First-principles data

We ran LDA on a neutral O vacancy (next to 3 Al and 1 Zn) in CdZnAl4O8 (F-43m) (28-atom cell, from the pure elements) (remark: doubtful: it includes the strain energy of another functional's geometry) and found that its formation energy is 6.5 eV.